We ran HSE on Ba2CrNbSO5 (I4mm) (remark: not the ground state) and found that its net magnetization is 0.30 μB per atom.

When TiNb₂Mn₃ (#123) is calculated with r²SCAN+rVV10, the net magnetization is 0.08 μB per atom.

When Cu₂CrScO₄ (#12) is calculated with mBEEF, the net magnetization is 0.00 μB per atom.

When CrWCl2F4 (C2/m) is calculated with HSE, the net magnetization is 0.25 μB per atom.

When VSnS2Se2 (P-3m1) (+1% biaxial strain in the (0001) plane) is calculated with HSE06+D3(BJ), the net magnetization is 0.17 μB per atom.

We ran HISS on TiMnTe₄ (#164) (under an applied pressure of 1 GPa) and found that its net magnetization is 0.52 μB per atom.

We ran DFT-LDA on Bi₂RuAlO₆ (#148) and found that its net magnetization is 0.10 μB per atom.

When Cd₃HgMn₂Te₆ (#156) is calculated with WC (remark: not the ground state), the net magnetization is 0.83 μB per atom.

We ran LDA+SOC on LaCr₂Ge₂C (#123) and found that its net magnetization is 0.31 μB per atom.

When Zr5Cr (P4/mmm) is calculated with r²SCAN+rVV10, the net magnetization is 0.44 μB per atom.

When PtNO₂F₆ (#65) (under an applied pressure of 1.5 GPa) is calculated with DFT-LDA, the net magnetization is 0.10 μB per atom.

We ran TASK on VIrSb (#216) (under an applied pressure of 2.5 GPa) and found that its net magnetization is 0.33 μB per atom.

We ran GGA-PBEsol on Na₃TiCo₂O₆ (#12) and found that its net magnetization is 0.08 μB per atom.

When L12 CrPd3 (Pm-3m) is calculated with HSEsol (remark: not the ground state), the net magnetization is 0.80 μB per atom.

We ran OFR2 on Ni₂PdIn (#123) and found that its net magnetization is 0.18 μB per atom.

When MnRhF₆ (#148) is calculated with GGA-PBEsol (remark: not the ground state), the net magnetization is 0.50 μB per atom.